| formula | space group | system | method | remark | result |
|---|---|---|---|---|---|
| gallium antimonide-I | - | carbon dopant on a gallium site | r2SCAN+rVV10 | this charge state isn't settled | r_min(C–Sb), charge state q = +1 2.32 Å; C off-site displacement, q = +1 0.04 Å |
| zinc blende indium antimonide | F-43m, No. 216 | interstitial carbon | r2SCAN+rVV10 | - | r_min(C–Sb), charge state q = +1 2.10 Å |
| tellurantimony (antimony telluride) | - | carbon dopant on a tellurium site, at the 6c position, 3 × Sb at ⟨d⟩ = 3.00 Å | DD-RSH-CAM | - | r_min(C–Sb), charge state q = -2 2.13 Å; C off-site displacement, q = -2 0.83 Å |